Simulation summary

the filling of voids (a learned potential's choice of filling) run on Sr2Bi (space group #139), element: F finished: incorporated F content x (atoms/f.u.) = 1